{"formula": "Cs2RbHf3Ge3SbO16", "sg": "Cm", "case": "gap: HSE06, wavelength: 589, thickness: 500", "xc": "r²SCAN with independent particles and HSE06's gap, where absorption reaches 1 per μm", "photon energy at α = 1 × 10⁴ cm⁻¹ [eV]": 5.32}
{"formula": "GdCr2SbO6", "sg": "Pc", "case": "gap: HSE06, wavelength: 589, thickness: 500", "xc": "r²SCAN with independent particles and HSE06's gap, where absorption reaches 1 per μm", "remark": "by direct transitions alone, 0.29 eV above the indirect gap", "photon energy at α = 1 × 10⁴ cm⁻¹ [eV]": 3.65}
{"formula": "Cs6Cd6Te11", "sg": "P1", "case": "gap: HSE06, wavelength: 589, thickness: 500", "xc": "r²SCAN+rVV10 with independent particles and HSE06's gap, where absorption reaches 1 per μm", "photon energy at α = 1 × 10⁴ cm⁻¹ [eV]": 1.29}
{"formula": "LiMgAuAl2O5", "sg": "P21/m", "xc": "r²SCAN with independent particles and HSE06's gap, where absorption reaches 1 per μm", "remark": "0.62 eV above the gap", "photon energy at α = 1 × 10⁴ cm⁻¹ [eV]": 3.13}
{"formula": "DyHfN2I", "sg": "P3m1", "xc": "r²SCAN with independent particles and G0W0's gap, where absorption reaches 1 per μm", "remark": "by direct transitions alone, 0.94 eV above the indirect gap", "photon energy at α = 1 × 10⁴ cm⁻¹ [eV]": 3.59}
{"formula": "ordered Mg0.5Zn0.5In2GeN4", "sg": "Pm", "case": "gap: own, wavelength: 589, thickness: 500", "xc": "r²SCAN with independent particles and r²SCANh's gap, where absorption reaches 1 per μm", "photon energy at α = 1 × 10⁴ cm⁻¹ [eV]": 1.89}
{"formula": "TiSnO4", "sg": "Pnc2", "case": "gap: HSE06, wavelength: 589, thickness: 500", "xc": "r²SCAN with independent particles and HSE06's gap, where absorption reaches 1 per μm", "photon energy at α = 1 × 10⁴ cm⁻¹ [eV]": 4.81}
{"formula": "GaGeSe", "sg": "P-3m1", "xc": "r²SCAN+D4 with independent particles and HSE06's gap, where absorption reaches 1 per μm", "photon energy at α = 1 × 10⁴ cm⁻¹ [eV]": 1.05}
{"formula": "Cd3Ga2Si2As2P2S4", "sg": "P2", "case": "gap: HSE06, wavelength: 532, thickness: 500", "xc": "r²SCAN with independent particles and HSE06's gap, where absorption reaches 1 per μm", "photon energy at α = 1 × 10⁴ cm⁻¹ [eV]": 2.44}
{"formula": "CaTh2O5", "sg": "P21/c", "xc": "r²SCAN with independent particles and HSE06's gap, where absorption reaches 1 per μm", "remark": "by direct transitions alone, 0.13 eV above the indirect gap", "photon energy at α = 1 × 10⁴ cm⁻¹ [eV]": 5.74}
{"formula": "CuSbTeSe", "sg": "P63mc", "xc": "r²SCAN with independent particles and HSE06's gap, where absorption reaches 1 per μm", "remark": "by direct transitions alone, 0.15 eV above the indirect gap", "photon energy at α = 1 × 10⁴ cm⁻¹ [eV]": 1.25}
{"formula": "BaNbF7", "sg": "P21/m", "case": "gap: HSE06, wavelength: 589, thickness: 500", "xc": "r²SCAN+rVV10 with independent particles and HSE06's gap, where absorption reaches 1 per μm", "remark": "by direct transitions alone, 0.13 eV above the indirect gap", "photon energy at α = 1 × 10⁴ cm⁻¹ [eV]": 7.08}
{"formula": "Bi8TiF6", "sg": "P21/m", "case": "gap: HSE06, wavelength: 193, thickness: 500", "xc": "r²SCAN with independent particles and HSE06's gap, where absorption reaches 1 per μm", "remark": "by direct transitions alone, 0.38 eV above the indirect gap", "photon energy at α = 1 × 10⁴ cm⁻¹ [eV]": 1.59}
{"formula": "ZrMo6S8", "sg": "P1", "xc": "an independent-particle absorption spectrum (r²SCAN, shifted to HSE06's gap)", "remark": "by direct transitions alone, 0.16 eV above the indirect gap", "photon energy at α = 1 × 10⁴ cm⁻¹ [eV]": 1.26}
{"formula": "In3O3F2", "sg": "C2/m", "case": "gap: G0W0, wavelength: 589, thickness: 500", "xc": "r²SCAN with independent particles and G0W0's gap, where absorption reaches 1 per μm", "remark": "by direct transitions alone, 0.20 eV above the indirect gap", "photon energy at α = 1 × 10⁴ cm⁻¹ [eV]": 4.12}
{"formula": "Pb4HfTi3O12", "sg": "I4mm", "xc": "r²SCAN with independent particles and HSE06's gap, where absorption reaches 1 per μm", "remark": "0.76 eV above the gap", "photon energy at α = 1 × 10⁴ cm⁻¹ [eV]": 4.19}